Within HSE06, the (11-20) surface plane of rhombohedral InAlPSb (R3m) (10.5 Å film) is found to have an electron affinity of 4.01 eV.
Within optPBE-vdW, the (010) surface of Ba4SbI5 (C2/m) (10.1 Å film) is found to have an electron affinity of 2.66 eV.